First-principles data

compound & case & functional & remark & ΔE_rem (minimum over sites found, any ligands supplied by the surface) [eV] \\
\hline
S adsorbed on clean Si(100)-p(2×2) with tilted dimers, 6.8 atoms/nm² & removal of one surface atom as SiS(g), 1.18 nm² surface cell & HSE06//r²SCAN+rVV10 & not checked against measurements; a rebuilt layer, which a real surface needn't reach; an upper bound & 3.99 \\
initially bare GaAs(110), after adsorbing 3.0 F per nm² & removal of one surface atom as GaF(g), 1.35 nm² cell & RPBE//r²SCAN+rVV10 & not checked against measurements; a rebuilt layer, which a real surface needn't reach; an upper bound & 1.42 \\